First-principles data

DFT-PBEsol predicts that RuIr in P-6m2 (remark: doubtful) has a DOS near E_F (about ±0.2 eV) of 0.914 states/eV per atom.